Calculated properties

r2SCANh gives Zn5S3Se2 (space group R3m) (-0.75% uniaxial strain along [0001]) a calculated band gap E_g of 2.7 eV.
r2SCAN+D4+SOC predicts that hexachlorobenzene (perchlorobenzene) has a calculated band gap E_g of 3.7 eV.
r²SCAN predicts that Ga6Hf5 (space group Cmmm, no. 65) has a V/N of 18 Å³ per atom.
MACE-MPA-0 (machine-learned potential) predicts that Cr5Ta3 (space group P4/mmm, no. 123) has a single-crystal elastic constant C44 of 61.89 GPa, a ν_VRH of 0.341, a longitudinal wave velocity of the polycrystalline aggregate of 5.428 km s⁻¹, a v_t (polycrystal) of 2.665 km s⁻¹ and a Debye temperature Θ_D from the average sound velocity of 367.7 K.
GW (G₀W₀@r2SCAN) predicts that SnHg3S4 (space group P-43m) (-1% biaxial strain in the (001) plane) has a calculated smallest direct gap of 1.584 eV.
HSE06+D3 predicts that Mo2W2S2Te5Se (space group Cm, no. 8) (+3% biaxial (001) strain at constant perpendicular cell length) has a calculated smallest direct gap of 1.361 eV, an elastic strain energy of 23.71 meV atom⁻¹ and a mean in-plane stress σ_∥ (positive = tensile) of 5.307 GPa.
MACE-MPA-0 (machine-learned potential) predicts that Lu2RuIr (space group Fm-3m) has a Hill shear modulus of 63.34 GPa, a Hill Young's modulus E_H of 164.6 GPa, a single-crystal elastic constant C11 of 232.0 GPa, a single-crystal elastic constant C12 of 89.34 GPa, a single-crystal elastic constant C44 of 58.51 GPa and a ν_VRH of 0.300.
PET-OMat-S (machine-learned potential) predicts that AlPt2Ti (space group P4/mmm, no. 123) (remark: without LO-TO splitting) has an ω_max(Γ) of 326 cm^-1.
r²SCAN predicts that Pd4SrO8 (space group R-3m, no. 166) (biaxial ε_∥ = +3%, (0001) plane) has a unit cell dimension a of 6.387 angstrom, a c-axis length of 17.07 angstrom, a mass per unit volume of 5.297 g/cm3, an average nearest-neighbor distance of 2.101 angstrom, a minimum first-shell distance around Pd of 2.049 angstrom and a distance from palladium to the furthest atom in its first coordination sphere of 2.153 angstrom.
GFN1-xTB (tight binding) predicts that Ga4Al3NAs6 (space group R3m) has a V/N of 21 Å³ per atom.
LDA gives Hf4Ru3Co (space group Pmmm) (+1% biaxial strain in the (001) plane, other dimensions held) a density of states within about 0.2 eV of the Fermi energy of 0.609 states/eV per atom and a maximum local spin moment of 0.001 Bohr magnetons.
PET-OMAD-S (machine-learned potential) gives Sc4AsTeSe3 (space group P1, no. 1) (P1 site ordering) a v_t (polycrystal) of 2.824 km s⁻¹ and a Debye temperature Θ_D from the average sound velocity of 329.1 K.